First-principles data

With PW91, we obtain for C1 N2 Ta3 (Amm2) (remark: doubtful: the average over energy may be far from the value at the Fermi level itself, and can even change the other way) a density of states within about 0.4 eV of the Fermi level of 0.230 states/eV per atom. Calculations on C1 N1 Ti3 W1 (Imm2) with PBE yield a density of states within about 0.2 eV of the Fermi level of 0.427 states/eV per atom. Calculations on Mo-site W (W_Mo) (6-fold site) in C1 Hf1 Mo1 N1 (P3) (substituted fraction x = 1/9) with RPBE yield a density of states within about 0.4 eV of the Fermi level of 0.307 states/eV per atom. Calculations on a (001)-oriented surface of InNbO₄ (indium niobium oxide) (P2/c) (t_film = 5.2 Å) with PBE yield a calculated band gap of 2.5 eV. With r2SCAN+D4, we obtain for Al2 S1 Se1 (P-6m2) an elastic constant C33 of 30.60 GPa, an elastic constant C44 of 7.41 GPa and a highest zone-centre vibration of the computed cell of 485.5 cm⁻¹. Calculations on N-site Se (Se_N) (site 1 of 2) in C1 Hf3 N2 (P6₃22) (dopant: Se, 8.33%) with r2SCAN yield a density of states within about 0.4 eV of the Fermi level of 0.240 states/eV per atom. With r2SCAN, we obtain for a neutral N vacancy defect (Vac_N) (site 6 of 6) in W₃Mo₅N₈ (tungsten molybdenum nitride) (Cm) (32-atom supercell, referenced to the pure elements) a formation energy of 2.2 eV. Calculations on Si-site Al (Al_Si) (12-fold site) in TiSi₂ (titanium silicide) (C2/c) (substituted fraction x = 1/20) with PBE yield a density of states within about 0.4 eV of the Fermi level of 0.277 states/eV per atom.